DFT results

ferroelectric orthorhombic hafnium oxide, defect pair of a substitutional Y impurity at the Hf site and a substitutional Si impurity at the Hf site (Y$_{Hf}$–Si$_{Hf}$), 0 charge state, S = 1/2, symmetry close to C1 by PBEsol on HSE06 geometries (remark: a lower, rearranged state exists; the electron may be partly the host's own) -> sum of Hf atomic spin populations -0.02 electrons, sum of O atomic spin populations 1.02 electrons, sum of Si atomic spin populations 0.00 electrons, sum of Y atomic spin populations 0.00 electrons
zero-bias junction of FE ZrO$_2$(001) (Pca2_1) with Ti-terminated TiN(111) on both sides, monodomain film of 8 cation layers, rocksalt TiN electrodes strained to the film lattice, sharp interfaces, P relative to cubic fluorite by PBEsol with a finer k-mesh on r2SCAN+rVV10 geometries (remark: the same calculation in r2SCAN+rVV10 missed its lab check; a band edge is near the Fermi level in r2SCAN+rVV10, so carriers may spill into the film; electrons in the film probably pin an interface's barrier; includes any change in the interface's bonding) -> Φ$_n$(P away from electrode) − Φ$_n$(P toward electrode) 0.44 eV